We ran rev-vdW-DF2 on the band of the bend of OH bonded to Si (mixed with the motion of the slab's own bonds; Si-O stretch of OH bonded to Si; one mode per cell) at the reacting site after the step O-H* + SiH2I2 → O-SiH2I* + HI on amorphous SiO2 with 4.1 OH per nm² (1.5 nm² cell) (remark: not checked against measurements; one small patch, and a learned potential made the glass; the product may have lower forms) and found that its infrared intensity (per cell, field normal to the surface) is 0.9 km/mol.
We ran r²SCAN on HSE06 geometries on a Sn–O defect pair (Sn_Ga–O_i) in IGZO (InGaZnO4) [P2/m] (Ga and Zn ordered in rows, charge 0, spin 1/2, about C1 symmetry, nucleus: Ga with 5 O at 1.84 to 2.06 Å, 1.84 Å from the atom with the most spin) (remark: this charge is never the stable one; the isotropic part lacks core polarization; in a test radical the isotropic part was over 25% off the all-electron value) and found that its isotropic ⁶⁹Ga hyperfine coupling a is -66.3 MHz and its axial ⁶⁹Ga hyperfine coupling b (A∥ = a + 2b) is 4.52 MHz.
We ran transition-state theory on r²SCAN+rVV10 on the reaction Ru(dmbd)(CO)3 → C9H9O3Ru* + H* (by C-H scission, on the surface's metal atoms; Ru(dmbd)(CO)3 = tricarbonyl(2,3-dimethylbutadiene)ruthenium) on Ru(0001), with a quarter layer of O in hcp hollows (2×2) (1.01 nm² cell, gas at 10 Pa) (remark: this method missed its lab check on sticking probabilities; with estimated vibrations) and found that its log10 of the prefactor of the reaction from the adsorbed state in s⁻¹ (250 °C) is 13.1 and its log10 of the rate constant of the reaction from the adsorbed state in s⁻¹ (250 °C) is -3.7.
We ran transition-state theory on r²SCAN+rVV10 on the reaction SiMe(NMe2)3 → SiMe(NMe2)2* + NMe2* (SiMe(NMe2)3 = tris(dimethylamino)(methyl)silane) on amorphous HfO2 with 6.7×10¹⁴ OH/cm² (1.19 nm² cell, gas at 10 Pa) (remark: this method missed its lab check on sticking probabilities; one patch of a glass that a learned potential made; with estimated vibrations) and found that its log10 of the prefactor of the reaction from the adsorbed state in s⁻¹ (250 °C) is 11.5 and its log10 of the rate constant of the reaction from the adsorbed state in s⁻¹ (250 °C) is -3.6.
We ran rev-vdW-DF2//r²SCAN+rVV10 on the etch step (*Si)2(*SiH)SiH + HF(g) + NH3(g) → (*Si)2(*SiH)SiF + H2(g) + NH3(g) (HF replacing H, with NH3 as the proton's relay) on Si(100)-(2×1) passivated with one H per dimer atom (two per dimer) (1.18 nm² cell) (remark: not checked against measurements) and found that its co-adsorption energy of both molecules before reaction (negative if bound) is -0.86 eV, its reaction energy (from the separated reactants to the separated products) is -0.98 eV, its reaction energy (from the separated reactants to the adsorbed products, before desorption) is -1.33 eV and its desorption energy of both gaseous products is 0.35 eV.